Simulation summary

hybrid DFT (HSE06) predicts that In3Ga4Sb3As4 (R3m, #160) has a calculated band gap of 0.00 eV.
MACE-MPA-0 (machine-learned potential) predicts that AlPb2TaO6 (Fm-3m, #225) has a compression modulus of 166 GPa.
DFT-PBEsol gives HfZn3Ga3 (R-3m) (-1.5% biaxial strain in the (0001) plane) a V/N of 17.0 Å³/atom.
DFT (r2SCAN) predicts that HfSTe (Aem2) (remark: doubtful: it includes the strain energy of another functional's geometry) has an E_f of -1.39 eV/atom.
PBEsol+DMFT predicts that IrCoNi2Al4 (Fmmm) has a highest long-lived on-site d-electron moment in the paramagnetic (PM) phase of 0.285 μB, a largest unscreened (instantaneous) d-shell local moment of 1.349 μB and a quasiparticle mass enhancement 1/Z of 1.341.
hybrid DFT (HSE06) gives BaSeCl (Immm, #71) a V/N of 34.2 Å³/atom.
hybrid DFT (HSE06) predicts that Ba4AgAu2Bi (R-3m, #166) has a DOS within ~0.4 eV of EF of 0.494 states/eV per atom.
DFT-PBEsol predicts that ordered ZnS0.5Te0.5 (I-42d, #122) has a lattice constant a of 5.715 angstrom, a cell length c of 11.37 angstrom, a ρ of 5.193 g/cm³ and a mean nearest-neighbour distance of 2.411 angstrom.
RPA@r²SCAN predicts that Mo2P (I4/mcm, #140) has an E_f of -0.31 eV/atom.
DFT (r2SCAN) predicts that Ti3NbFe (C2/m) has a V/N of 15.5 Å³/atom.
DFT-PBEsol gives Ru2AlB2 (Cmmm, #65) an E_f of -0.38 eV/atom.
MS-PBEl predicts that BaMgZnGa2 (C2, #5) (remark: doubtful: it includes the strain energy of another functional's geometry) has an energy relative to the I-4m2 ordering of -6.113 meV/atom.
DFT (r2SCAN) predicts that Ti3IrCo2 (P-3m1, #164) ([1-100] axis strained uniaxially by +2%) has a magnetic moment per atom of 0.44 μB per atom.
MACE-MPA-0 (machine-learned potential) gives Mn3Fe3PdNi (Cmcm, #63) a speed of sound (shear waves, polycrystal) of 2.462 km s⁻¹ and a Debye temperature (elastic) of 352.4 K.
MACE-MPA-0 (machine-learned potential) predicts that Ta3SnGe5 (C2) has a V/N of 17.0 Å³/atom.
SevenNet-0 (machine-learned potential) predicts that KRhCl6 (R-3, #148) (remark: doubtful: it relaxed to a cell whose proportions differ from the given one's by over 8%) has a V/N of 28.9 Å³/atom.
hybrid DFT (HSE06) predicts that Pb2ZrO2Se2 (I4/mmm, #139) has a V/N of 20.4 Å³/atom.
DFT-PBEsol predicts that Pd5Ag2As (I4/mmm, #139) (-1.5% equibiaxial strain in (110)) has a DOS within ~0.2 eV of EF of 0.488 states/eV per atom, an E(ε) − E(0) of 2.618 meV/atom and a ⟨σ∥⟩ (tension positive) of -1.681 GPa.
OFR2 gives Cs2ZnCl3F2 (Amm2, #38) ([010] axis strained uniaxially by +0.5%) a DOS within ~0.2 eV of EF of 1.075 states/eV per atom.
DFT (r2SCAN) predicts that Ta5WMo6 (Immm, #71) has a V/N of 16.5 Å³/atom.
DFT-PBEsol predicts that TaCo2Al5 (I4/mmm, #139) has a C33 of 256.7 GPa, a C44 of 116.1 GPa, a Poisson's ratio (Hill) of 0.218, an isotropic aggregate VP of 6.725 km s⁻¹, a speed of sound (shear waves, polycrystal) of 4.037 km s⁻¹ and a Debye temperature (elastic) of 558.9 K.
In experiments on PbO2 (P42/mnm), the formation enthalpy is -66.12 kcal/mol (β, 298 K). TPSS gives rutile PbO2 (remark: doubtful: it includes the strain energy of another functional's geometry) an E_f of -0.84 eV/atom.
hybrid DFT (HSE06) gives CuAuSn (I4/mmm) (+3.6% uniaxial strain along [100], other dimensions held) a DOS within ~0.2 eV of EF of 0.256 states/eV per atom, an E(ε) − E(0) of 9.722 meV/atom and a longitudinal stress in uniaxial tension (+) or compression (−) of 4.407 GPa.
DFT-PBEsol gives palmierite-type Sr3V2O8 a shear modulus (VRH average) of 36.65 GPa, a Young's modulus (Voigt–Reuss–Hill average) of 96.78 GPa, a C11 of 122.5 GPa, a C12 of 52.96 GPa and a C13 of 69.71 GPa.
vdW-DF2 gives In2VCl5Br (I4mm, #107) a magnetic moment per atom of 0.11 μB per atom.
DFT (r2SCAN) gives CoNi6Sb (P4/mmm, #123) ((110) in-plane biaxial strain of +1%, no out-of-plane cell relaxation) a magnetic moment per atom of 0.60 μB per atom.
DFT-PBEsol predicts that Cd5Cu (Cmmm, #65) (at 8 GPa) has a V/N of 17.4 Å³/atom.
DFT (r2SCAN) gives stannite Cu2CdSnTe4 (-2.4% equibiaxial strain in (110)) a V/N of 29.4 Å³/atom.
r²SCAN+rVV10 predicts that W2RuCo2Si4 (P3m1) (remark: doubtful: the gap is so narrow that the bands may be inverted) has a hole eff. mass (directional harmonic avg.) of 0.993 mₑ.
vdW-DF-cx gives Tl2SnF2Cl4 (C2/m, #12) (+2% equibiaxial strain in (001)) a conduction-band effective mass of 0.88 mₑ.
r²SCAN+rVV10 gives VNi2Te6 (C2/m, #12) an E_f of -0.28 eV/atom.
MACE-MPA-0 (machine-learned potential) gives MgSn5Se6 (C2/m) (+5.4% shear strain between [100] and [010]) an E(ε) − E(0) of 4.596 meV/atom and a τ_shear of 1.005 GPa.